When Sc$_2$NbB$_6$(11$\bar{2}$1) in P6/mmm is calculated with the study of adsorption in BEEF-vdW (on RPBE's structures), the BEEF-vdW ensemble uncertainty in the O adsorption energy is 0.28 eV. When the (0001) facet of moncheite (platinum ditelluride) is calculated with the study of adsorption in BEEF-vdW (on RPBE's structures), the BEEF-vdW ensemble uncertainty in the O adsorption energy is 0.07 eV, the Bayesian error estimate for the OOH adsorption energy (BEEF-vdW) is 0.36 eV and the BEEF-vdW ensemble uncertainty in the adsorption energy difference between O and OOH is 0.30 eV. When the (001) surface of ScMoB2 in Amm2 is calculated with the study of adsorption in BEEF-vdW (on RPBE's structures), the BEEF-vdW ensemble uncertainty in the O adsorption energy is 0.31 eV. We ran the study of adsorption in BEEF-vdW (on RPBE's structures) on the (01-12) surface of Mg5Ta3N8 in R-3m and found that its BEEF-vdW ensemble uncertainty in the O adsorption energy is 0.41 eV.